First-principles data

Task: estimate the r²SCAN result for Ge2PdSnSr (space group I4mm).
Answer: ε_1 at 633 nm -1.4 and imaginary dielectric function ε_2(633 nm) 13